DFT results

crystal & method & Se-C bond length (central atom to ligand) [Å] & Se-N bond length (central atom to ligand) [Å] & q_IAO of the central Se [e] & net atomic charge of the central selenium atom by Bader partitioning [e] \\
\hline
gaseous SeMe(NEt2) & PBE0-D3(BJ) & 1.951 & 1.847 & 0.29 & 0.45 \\